Computed values

Calculations on In4NSb3 (Amm2) with DFT (LDA) yield a lattice constant a of 4.247 Å, a lattice constant b of 8.675 Å and a lattice constant c of 12.15 Å.